First-principles data

r²SCAN ΔSCF on r²SCAN+rVV10 geometries run on clean W(110), surface W atom (bonded to H and 10 W; level with the adsorbate-free surface's top heavy atom; one of 2 alike) beside intact adsorbed Ti(NMe2)4, areal coverage of 0.88 per square nanometer (remark: its lab check passed, but had no case like this; at best metastable, as a reacted form is lower) finished: W 4f7/2 binding energy (referenced to the Fermi level, calibrated to one measured line) = 31.11 eV, tungsten 4f7/2 core-electron binding energy shift (ΔCEBE) from the same level in the substrate = -0.28 eV, initial-state term of ΔEB(W 4f7/2) relative to the substrate line = -0.17 eV, relaxation contribution to the W 4f7/2 chemical shift with respect to the substrate peak = -0.11 eV